First-principles data

Crystal & Space group & Method & Result & measured \\
\hline
MnSn$_3$(PO$_4$)$_4$ & Pm & r2SCAN+U & Neel temperature 3.3 K; molecular-field ordering temperature 8.4 K; Curie–Weiss temperature -8.3 K; magnon band width 0.87 meV; speed of the fastest magnons 0.68 km s⁻¹; minimum magnon velocity v$_{min}$ 0.04 km s⁻¹ & - \\
LaCrSbO$_6$ & Cc & r2SCAN+U & Neel temperature 5.5 K; molecular-field ordering temperature 11 K; Curie–Weiss temperature 1.0 K; magnon band width 3.7 meV; speed of the fastest magnons 1.1 km s⁻¹; minimum magnon velocity v$_{min}$ 0.64 km s⁻¹ & - \\
Li$_2$FeCr(PO$_4$)$_2$ & P2$_1$/m & r2SCAN+U & Neel temperature 31 K; molecular-field ordering temperature 53 K; Curie–Weiss temperature -53 K; magnon band width 7.3 meV; speed of the fastest magnons 3.0 km s⁻¹; minimum magnon velocity v$_{min}$ 1.3 km s⁻¹ & - \\
MnC10O2N8H8 & P-1 & r2SCAN+rVV10 & Neel temperature 23 K; molecular-field ordering temperature 79 K; Curie–Weiss temperature -79 K; magnon band width 8.2 meV & - \\
V$_5$Cu$_4$Si$_4$ & I4/m & r²SCAN & Neel temperature 44 K; molecular-field ordering temperature 70 K; Curie–Weiss temperature 2.3 K; magnon band width 123 meV & - \\
Rb3CaMn2Br9 & P-3m1 & r2SCAN+U+rVV10 & Neel temperature 26 K; molecular-field ordering temperature 57 K; Curie–Weiss temperature -69 K; magnon band width 5.6 meV; speed of the fastest magnons 2.6 km s⁻¹; minimum magnon velocity v$_{min}$ 1.4 km s⁻¹ & - \\
RbKFe2Br8 & P-1 & r2SCAN+U+rVV10 & Neel temperature 30 K; molecular-field ordering temperature 40 K; Curie–Weiss temperature -23 K; magnon band width 4.9 meV; speed of the fastest magnons 2.3 km s⁻¹; minimum magnon velocity v$_{min}$ 1.6 km s⁻¹ & - \\
BiSc$_2$RuO$_8$ & Cmmm & r²SCAN & Neel temperature 30 K; molecular-field ordering temperature 43 K; Curie–Weiss temperature -43 K; magnon band width 23 meV; speed of the fastest magnons 11 km s⁻¹; minimum magnon velocity v$_{min}$ 8.7 km s⁻¹ & - \\
SrMn3(PO4)3 & Imma & r2SCAN+U & Neel temperature 36 K; molecular-field ordering temperature 66 K; Curie–Weiss temperature 38 K; magnon band width 15 meV; speed of the fastest magnons 0.73 km s⁻¹; minimum magnon velocity v$_{min}$ 0.33 km s⁻¹ & - \\
WMo$_2$O$_6$ & P4$_2$/mnm & r²SCAN & Neel temperature 209 K; molecular-field ordering temperature 530 K; Curie–Weiss temperature -698 K; magnon band width 81 meV; speed of the fastest magnons 31 km s⁻¹ & - \\
Sr3CaMnO6 & R-3c & r2SCAN+U & Neel temperature 7.5 K; molecular-field ordering temperature 10 K; Curie–Weiss temperature -5.1 K; magnon band width 2.2 meV; speed of the fastest magnons 1.1 km s⁻¹; minimum magnon velocity v$_{min}$ 0.63 km s⁻¹ & - \\
Bi$_3$Mn$_2$O$_7$ & P2$_1$ & r2SCAN+U & Neel temperature 70 K; molecular-field ordering temperature 179 K; Curie–Weiss temperature 63 K; magnon band width 36 meV; speed of the fastest magnons 4.1 km s⁻¹ & - \\
NaTlOsCl$_6$ & C2 & r2SCAN+rVV10 & Neel temperature 20 K; molecular-field ordering temperature 29 K; Curie–Weiss temperature -29 K; magnon band width 8.1 meV; speed of the fastest magnons 6.4 km s⁻¹; minimum magnon velocity v$_{min}$ 2.1 km s⁻¹ & - \\
Mn$_2$P$_2$S$_7$ & C2 & r²SCAN & Neel temperature 69 K; molecular-field ordering temperature 161 K; Curie–Weiss temperature -191 K & - \\
Rb$_2$VCl$_4$F & P4/mmm & r2SCAN+U+rVV10 & Neel temperature 7.1 K; molecular-field ordering temperature 29 K; Curie–Weiss temperature -29 K; magnon band width 7.6 meV; speed of the fastest magnons 4.5 km s⁻¹ & - \\
V2O3 & P21/c & r2SCAN+U & Neel temperature 125 K; molecular-field ordering temperature 191 K; Curie–Weiss temperature 153 K; magnon band width 89 meV; speed of the fastest magnons 3.8 km s⁻¹; minimum magnon velocity v$_{min}$ 2.9 km s⁻¹ & V2O3 (R-3c): Néel temperature 168 K (approximate, coincides with metal-insulator transition), Curie-Weiss temperature -600 K (fit above the metal-insulator transition) \\